Simulation summary

[PBE] Zr on nitride planes Al·Al·Al·Al·Al·Al·Al·Al·Al·Al·Al·Al·Al on GaN at −2.4% strain, In in channel plane 2 (remark: planes in order from the GaN): mean barrier height = 1.68 eV, least buckling of a nitride plane = 0.61 Å, depth of the electron gas = 3.73 Å, subband splitting = 1.10 eV